1. α-quartz silicon dioxide, Ir replacing Si, charge 0, spin 3/2, about C1 symmetry, nucleus: O with 2 Si at 1.61 Å, 3.57 Å from the atom with the most spin: PBEsol on HSE06 geometries isotropic ¹⁷O hyperfine coupling a -2.45 MHz, axial ¹⁷O hyperfine coupling b (A∥ = a + 2b) -0.49 MHz, quadrupole coupling eQVzz/h of ¹⁷O -5.36 MHz, net spin on the atom (in its Voronoi cell) 0.008 electrons
2. gas-phase ligand exchange CuI + SiH3N(CH3)2 → Cu(N(CH3)2) + SiH3I: r2SCAN-D4//ωB97X-D3(BJ) (remark: not checked against measurements) reaction enthalpy at 298 K 139.8 kJ/mol